Computed values

When MgPd2Ga (P63/mmc) is calculated with r2SCAN, the lattice parameter a is 4.259 angstrom and the c is 8.428 angstrom.